First-principles data

formula, symmetry, system, functional, result, experimental value
Ta₂Te, P4/nmm, -, vdW-DF3-opt2, density ρ 12.62 g/cm³; E_compound − E_competing phases -7 meV per atom; N(E_F) 0.81 per eV per atom, -
SrTe3O8, P42/m, -, r2SCAN, K_0 97 GPa, -
CsMg₄P₃, P4/mmm, (001) face, r2SCAN, valence band maximum below the vacuum level 2.54 eV, -
K₂AgIrCl₆, P3̄m1, -, "r2SCAN+rVV10 with independent particles and HSE06's gap, at 589 nm", double refraction at 589 nm (if that is longer than the direct-gap wavelength) 0.045; refractive index at 589 nm (for photon energies below the direct gap) 1.84, -
NbS₂Cl₂, C2/m, -, HSE06, computed energy band gap 2.40 eV, "band gap = 1.89 eV (single crystal, 298 K, indirect, optical absorption)"
Ra₃ZnO₄, R3̄c, (0001) face, r2SCAN, surface energy 0.49 J m-2, -
CaAu₃In₃, Pmmn, -, r2SCAN, ρ(300 K) 21.9 μΩ cm, -
Cu₂SiTe₃, Cc, -, phonons at Γ and the response to a field (r2SCAN+rVV10), zero-frequency dielectric constant ε(0) given to AMSET 15.6; ħω_po 28 meV, -
Au₂ZnAl₂, Pmmn, (102) face, r2SCAN, vacuum work function 4.32 eV, -
Ca₂MnTiO₆, P2₁/c, -, Boltzmann equation in r2SCAN, "relative coherence contribution to the lattice thermal conductivity at 300 K (BTE, r2SCAN) 13.58 %; mean relative phonon linewidth at 300 K (BTE, r2SCAN) 2.11 %", -
Ag₂HgSnSe₂S₂, C2, -, HSE06, computed E_g^dir 0.84 eV, -
CaCdZn₂O₄, I4̄2m, -, HSE06, computed energy band gap 2.67 eV, -